1. Ta6AuSb (space group Pm-3): SevenNet-0 (machine-learned potential) formation enthalpy -0.10 eV/atom
2. Ag6AlIn5O12 (space group P-31m): MACE-MPA-0 (machine-learned potential) formation enthalpy -1.32 eV/atom
3. Rb4Au7Sn2 (space group R-3m): GGA-PBE (remark: doubtful: it includes the strain energy of another functional's geometry) formation enthalpy -0.33 eV/atom
4. SnMoS4 (space group Pmmn): PBE+D3(BJ) formation enthalpy -0.45 eV/atom
5. CdHg4ZnSe3Te3 (space group Cm): AM05 (remark: doubtful: it includes the strain energy of another functional's geometry) formation enthalpy -0.28 eV/atom
6. TiMo3C4 (space group P-6m2): AM05 (remark: doubtful: it includes the strain energy of another functional's geometry) formation enthalpy -0.09 eV/atom
7. WTeS (space group C2/m): r²SCAN (remark: doubtful: it includes the strain energy of another functional's geometry) formation enthalpy -0.45 eV/atom
8. CsTlClI (space group P4mm): GGA-PBE formation enthalpy -1.38 eV/atom